DFT results

ordered Hg0.5Zn0.5S (space group I-42d, tetragonal) by HSE06 hybrid DFT -> theoretical minimum direct band gap 1.66 eV
ordered Ga0.75Al1.25O3 (space group P-1, triclinic) by r²SCANh -> average volume per atom 8.8 Å3/atom
ZnSiO3 (zinc metasilicate) (space group R-3, rhombohedral) by r2SCAN meta-GGA -> magnetic moment 0.00 Bohr magnetons per atom
Al2RuVO6 (space group C2, monoclinic) by r²SCAN+U -> magnetic moment 0.10 Bohr magnetons per atom
Zr4V3CrAs4 (210) (space group Pm, monoclinic) by DFT (PBEsol) -> specific surface energy 1.78 J m-2
Ba2Mn2Be2As2Te3 (space group I-4m2, tetragonal) by r²SCAN+rVV10 -> D_calc 5.60 g/cc, E_hull (compound itself excluded from the hull) 84 meV per atom, E_coh 3.92 eV per atom
PdInF5 (space group P63/mmc) by r2SCAN meta-GGA -> average volume per atom 11.8 Å3/atom
LiCdBi (space group Pnma) by r²SCAN+D4 -> E_f -0.27 eV per atom